DFT results

orthorhombic ordered Mg2.5Zn0.5N2 (space group Pmmn, orthorhombic), As substituting for N (As_{N}) (6-fold site), 1/16 substitution
functional: DD-RSH-CAM
calculated widest DOS gap near the Fermi level EF: 1.915 eV
calculated gap between the highest occupied and lowest unoccupied levels: 1.915 eV

cubic RhMoTaTi (space group F-43m, cubic)
functional: PBEsol
wavenumber of the lowest-lying optical phonon at the Brillouin zone centre (negative if imaginary): 173.3 cm^-1

monoclinic WTa2HfC4 (space group P2/m, monoclinic)
functional: r²SCAN
ρ: 14.33 g/cm^3
mean nearest-neighbour distance: 2.220 Å
unit cell dimension a: 5.483 Å
lattice parameter b: 3.164 Å
c-axis length: 10.48 Å
interaxial angle β in the conventional cell: 100.1 °

cubic SnCa3Se4 (space group Pm-3m, cubic)
functional: r²SCAN
ρ: 4.340 g/cm^3
mean nearest-neighbour distance: 2.983 Å
unit cell dimension a: 5.966 Å
mean interatomic distance between tin and its 6 nearest neighbouring atoms: 2.983 Å
mean interatomic distance between calcium and its 6 nearest neighbouring atoms: 2.983 Å